First-principles data

Calculations on a neutral Ti vacancy in TiNbSi4 [C2/m] (36-atom cell, from the pure elements) with BEEF-vdW (remark: doubtful: it includes the strain energy of another functional's geometry) yield a formation energy of 2.06 eV.